Calculated properties

At the transition-state theory on r²SCAN+rVV10 level, HfCl4 adsorbed on a full inhibitor layer of tris(dimethylamino)(methyl)silane (bound by SiMe(NMe2)3 + H* → SiC5H15N2* + C2H7N; 1.4 per nm²) on amorphous SiO2 with 4.1 OH per nm² (1.45 nm² cell) (remark: not checked against measurements; one patch of a glass that a learned potential made; the slab has a lower form; with estimated vibrations) shows a Arrhenius activation energy of molecular desorption (250 °C) of 0.81 eV, a log10 of the prefactor of molecular desorption in s⁻¹ (250 °C) of 17.2, a log10 of the rate constant of molecular desorption in s⁻¹ (150 °C) of 7.6, a log10 of the rate constant of molecular desorption in s⁻¹ (250 °C) of 9.4 and a log10 of the rate constant of molecular desorption in s⁻¹ (350 °C) of 10.7.